Computed values

Crystal & System & Method & Remark & Result \\
\hline
gaseous Sc(OH)3 & name: trihydroxoscandium & PBE0-D3(BJ)//ωB97X-D3(BJ) & not checked against measurements & vertical IP 10.24 eV; adiabatic ionisation energy 9.85 eV; adiabatic electron affinity 0.31 eV; vertical detachment energy of the anion 0.60 eV \\
gaseous MoHF4 & name: tetrafluorohydridomolybdenum & r2SCAN-D4//ωB97X-D3(BJ) & not checked against measurements & vertical IP 9.87 eV; electron affinity at the fixed neutral geometry 1.84 eV; adiabatic electron affinity 2.88 eV; vertical detachment energy of the anion 3.37 eV \\